Calculated properties

r2SCAN with independent particles and HSE06's gap, where absorption reaches 1 per μm run on calcite-type InBO3, gap: HSE06, wavelength: 589, thickness: 500 (remark: by direct transitions alone, 0.53 eV above the indirect gap) finished: absorption onset (α = 1 μm⁻¹) = 5.32 eV
r2SCAN with independent particles and HSE06's gap, where absorption reaches 1 per μm run on AlTa2O6 (P42/mnm), gap: HSE06, wavelength: 589, thickness: 500 (remark: by direct transitions alone, 0.07 eV above the indirect gap) finished: absorption onset (α = 1 μm⁻¹) = 1.54 eV
r2SCAN with independent particles and HSE06's gap, where absorption reaches 1 per μm run on Sc1 Sr1 Te4 Y1 (#62) (remark: 0.61 eV above the gap) finished: absorption onset (α = 1 μm⁻¹) = 1.89 eV
r2SCAN+rVV10 with independent particles and HSE06's gap, where absorption reaches 1 per μm run on Cd1 Hg1 Mg2 S4 (#121) finished: absorption onset (α = 1 μm⁻¹) = 2.65 eV
r2SCAN+U with independent particles and r2SCAN+U's gap, where absorption reaches 1 per μm run on O5 V1 Y2 (#15) (remark: 1.06 eV above the gap) finished: absorption onset (α = 1 μm⁻¹) = 2.23 eV
r2SCAN+rVV10 with independent particles and HSE06's gap, where absorption reaches 1 per μm run on Al1 As3 In2 (#119) finished: absorption onset (α = 1 μm⁻¹) = 1.22 eV
r2SCAN with independent particles and HSE06's gap, where absorption reaches 1 per μm run on Bi1 La3 O6 (#148), gap: HSE06, wavelength: 589, thickness: 500 (remark: by direct transitions alone, 0.16 eV above the indirect gap) finished: absorption onset (α = 1 μm⁻¹) = 4.03 eV
r2SCAN+rVV10 with independent particles and HSE06's gap, where absorption reaches 1 per μm run on Cu2 Mg1 S3 Se1 Si1 (#31) (remark: by direct transitions alone, 0.27 eV above the indirect gap) finished: absorption onset (α = 1 μm⁻¹) = 3.05 eV